Simulation summary

1. MgNi2O3 (P-3m1), -2% biaxial strain in the (0001) plane: PET-OMat-S (machine-learned potential) energy relative to the unstrained structure 8.213 meV per atom, average in-plane stress (σxx + σyy)/2 (tensile > 0) -7.104 GPa